Within MACE-MPA-0 (machine-learned potential), trigonal Mg2Sr2Li2O5 in P-3m1, no. 164 is found to have a C44 of 75.08 GPa.